Computed values

loellingite iron diarsenide by GLLB-SC => calculated minimum direct energy gap 0.949 eV
Al₂InB₂N₅ in Imm2, No. 44, -1.5% uniaxial strain parallel to [001] by DFT-HSE06 (remark: without LO-TO splitting) => top zone-centre optical mode 975 1/cm
IrRhMo₂ in Pmmm, No. 47 by rSCAN (remark: doubtful) => density of states within about 0.2 eV of the Fermi energy 0.458 states/eV per atom
AlCdAgS₃ in Cm, No. 8 by DFT-HSE06 => average nearest-neighbor distance at the 4-coordinate Ag site 2.570 angstrom
Pb2NiF6 in P-3 by SCAN0 => net magnetic moment μ 0.22 μB/atom
NbTa3CN3 in P3m1 by DFT-PBEsol => V/N 10.8 A^3/atom
AlGa₆InN₈ in P-42m, No. 111 by DFT-r2SCAN => calculated minimum direct energy gap 1.967 eV
TlAlGa₄Ni₆ in I4/mmm, No. 139 by DFT-r2SCAN => mass density 9.442 g cm⁻³, mean NN distance 2.494 angstrom, lattice parameter a 4.132 angstrom, unit-cell edge length c 17.77 angstrom, average nearest-neighbor distance at the 14-coordinate Tl site 2.801 angstrom
HgMgTeSe in Cm, No. 8 by DFT-r2SCAN => minimum optical phonon frequency ω_min at the Γ point (imaginary modes negative) 20.86 1/cm
zinc-blende SiGe, +1.2% (110) biaxial strain by GFN1-xTB (tight binding) => calculated VBM–CBM gap 0.29 eV; vs observed: Si0.5Ge0.5 (alloy, amorphous): optical gap = 1.43 eV (film, hydrogenated a-Si,Ge:H, about 50 at.% Ge, magnetron sputtered, Tauc plot)
IrKSe₂ in R-3m, No. 166 by PET-OMat-S+D3(BJ) (machine-learned potential) => G_VRH 37.15 GPa, E_VRH 93.11 GPa, elastic constant C11 150.2 GPa, elastic constant C12 39.01 GPa, elastic constant C13 36.90 GPa, elastic constant C33 73.16 GPa
Fe₄RuHf in F-43m, No. 216 by TM => net magnetic moment μ 1.53 μB/atom
Al₂In₃SbAs₄ in R3m, No. 160 by DFT-PBEsol => calculated VBM–CBM gap 0.00 eV
BaAg2SiSe2S2 in Fmm2 by PET-OMat-S+D3(BJ) (machine-learned potential) (remark: doubtful: the cell and its end members may not have kept one structure) => enthalpy of mixing ΔH_mix from the I-42m end members BaAg₂SiSe₄ and BaAg₂SiS₄ 6.336 meV atom⁻¹
In₃Ni₂Co in P4/mmm, No. 123 by PET-OMat-S (machine-learned potential) => elastic constant C44 61.50 GPa, Poisson's ratio from the Hill-averaged bulk and shear moduli 0.352, speed of sound (longitudinal, polycrystalline) 4.204 km/s, polycrystalline shear wave velocity 2.010 km/s, ΘD (elastic) 269.9 K
AgKCsSb in P2₁/m, No. 11 by DFT-PBEsol (remark: doubtful) => average electronic part of the relative permittivity 7.402, isotropically averaged refractive index n(λ → ∞) 2.721
Na₂KP in Pmmn, No. 59 by DFT (LDA) => minimum optical phonon frequency ω_min at the Γ point (imaginary modes negative) 57.30 1/cm
ZnMg₃O₄ in P-43m, No. 215 by DFT-HSE06 => calculated VBM–CBM gap 4.45 eV
cubic Laves phase Cr₂Ta, +2.25% (111) biaxial strain by PET-OMat-S (machine-learned potential) => minimum optical phonon frequency ω_min at the Γ point (imaginary modes negative) 141.1 1/cm
K4AgCl5 in R-3m by SevenNet-l3i5 (machine-learned potential) => elastic constant C11 20.16 GPa, elastic constant C12 22.77 GPa, elastic constant C13 14.38 GPa, elastic constant C33 29.56 GPa, elastic constant C44 8.85 GPa
AlPd₂Pt in Fmmm, No. 69 by PET-MAD-S 1.6 (machine-learned potential) => V/N 14.7 A^3/atom
Ca2AgCd in P4/mmm by DFT-PBEsol => V/N 25.4 A^3/atom
Rh₂LaB₂O in I4/mmm, No. 139 by DFT (LDA) => density of states within about 0.2 eV of the Fermi energy 0.360 states/eV per atom
In₂BNP₂ in Cm, No. 8, -2.25% uniaxial strain parallel to [001] by DFT-r2SCAN => lattice parameter a 11.88 angstrom, b 3.629 angstrom, unit-cell edge length c 5.176 angstrom, mass density 5.154 g cm⁻³, mean NN distance 1.933 angstrom, shortest In–neighbor distance in the first coordination shell 2.202 angstrom
FeNi5 in Cmmm by DFT-HSE06 => calculated VBM–CBM gap 0.00 eV
Zr₂ScN in Cmmm, No. 65 by DFT-HSE06 => density of states within about 0.2 eV of the Fermi energy 0.555 states/eV per atom, ⟨vF⟩ 4.474 10⁵ m/s, G_VRH 32.81 GPa, E_VRH 89.79 GPa, Poisson's ratio from the Hill-averaged bulk and shear moduli 0.368, speed of sound (longitudinal, polycrystalline) 5.347 km/s
BaCo2SbAs in I4mm by DFT-PBEsol => V/N 20.4 A^3/atom
Cd₂PbRb₂Se₄ in C2/m, No. 12 by DFT-PBEsol => calculated VBM–CBM gap 1.20 eV
Ga₃In₂AsP₄ in Imm2, No. 44 by DFT-HSE06 => effective mass of electrons 0.10 m0
SiSn in P6₃mc, No. 186 by DFT-HSE06 (remark: without LO-TO splitting) => top zone-centre optical mode 360 1/cm
HgLi₄P₂ in R-3m, No. 166 by DFT-PBEsol => E_form -0.53 eV atom⁻¹
Bi₄Ir₄Se₃S in R3, No. 146 by DFT-r2SCAN (remark: without LO-TO splitting) => top zone-centre optical mode 304 1/cm